When thermal ALD of Al3Ti on Al-terminated Al3Ti(110) from Ti(CH3CH(CH3)O)4, then Al(CH3CH(CH2)CH3)3 (doses: 10 Pa for 2 s then 100 Pa for 10 s, with 5 s purges) is calculated with a mean-field microkinetic model on RPBE//rev-vdW-DF2 (worse than guessing on published processes) (remark: this model missed its lab check; the model has no sink for the precursor's carbon, so any that stays limits growth; saturation is unsure, as dense layers rebuild the surface; no growth of Al3Ti; that may be false, as this functional puts deposition too far uphill), the net Al growth per cycle (100 °C) is 0.00 atoms/nm², the net Ti growth per cycle (100 °C) is 0.00 atoms/nm², the net Al growth per cycle (200 °C) is 0.00 atoms/nm², the net Ti growth per cycle (200 °C) is 0.00 atoms/nm², the net Al growth per cycle (300 °C) is 0.00 atoms/nm² and the net Ti growth per cycle (300 °C) is 0.00 atoms/nm².
When thermal ALD of TiAl on Al-terminated γ-TiAl(110) using sequential pulses of TiBr₄, Al(CH₃)₃ and H₂ (doses: 10 Pa for 2 s then 100 Pa for 10 s then 100 Pa for 10 s, with 5 s purges) is calculated with a mean-field microkinetic model on rev-vdW-DF2 (worse than guessing on published processes) (remark: this model missed its lab check; saturation is unsure, as dense layers rebuild the surface; no growth of TiAl, with solid C favoured; that may be false, as this functional puts deposition too far uphill), the net Al growth per cycle (400 °C) is 0.00 atoms/nm² and the net Ti growth per cycle (400 °C) is 0.00 atoms/nm².